With hybrid DFT (HSE06), we obtain for a cadmium-on-lanthanum substitution (CdLa) in monoclinic La2W3O12 (space group #15) (1 out of 4) a calculated widest gap near the Fermi level of 2.980 eV, a calculated gap between filled and empty levels of 2.392 eV, a net spin moment of the cell of 1 μB and a largest spin moment on one atom of 0.671 μB.

With HISS, we obtain for a neutral vacant tin site (VSn) (site 1 of 2) in trigonal Sn4PtS10 (space group #164) (45-atom supercell) (remark: doubtful) a calculated widest gap near the Fermi level of 0.923 eV, a net spin moment of the cell of 2 μB and a largest spin moment on one atom of 0.724 μB.

Calculations on a neutral vacant lanthanum site (VLa) in tetragonal LaNi2O4 (space group #88) (28-atom supercell) with DFT (r2SCAN) yield a calculated widest gap near the Fermi level of 0.287 eV and a calculated gap between filled and empty levels of 0.287 eV.

With MGGAC, we obtain for tetragonal KNaWO2F4 (space group #129) a calculated widest gap near the Fermi level of 2.869 eV and a calculated gap between filled and empty levels of 2.869 eV.

With hybrid DFT (HSE06), we obtain for an antimony-on-mercury substitution (SbHg) in orthorhombic Ag2HgSiS4 (space group #31) (1 out of 4) a calculated widest gap near the Fermi level of 1.101 eV, a calculated gap between filled and empty levels of 1.101 eV, a net spin moment of the cell of 1 μB and a largest spin moment on one atom of 0.496 μB.

Calculations on Pt substituting for Bi in Bi2O2Te (space group I4/mmm) (1 in 10) with hybrid DFT (HSE06) yield a calculated widest gap near the Fermi level of 1.199 eV and a calculated gap between filled and empty levels of 0.000 eV.

With hybrid DFT (HSE06), we obtain for tetragonal K2FeGeTe4 (space group #121) a calculated widest gap near the Fermi level of 0.379 eV, a calculated gap between filled and empty levels of 0.379 eV and a largest spin moment on one atom of 3.574 μB.

Experimentally, SrHfO3 (cubic perovskite, Pm-3m) has a band gap of 6.1 eV. Calculations on tetragonal perovskite SrHfO3 with B1WC yield a calculated widest gap near the Fermi level of 5.450 eV and a calculated gap between filled and empty levels of 5.450 eV.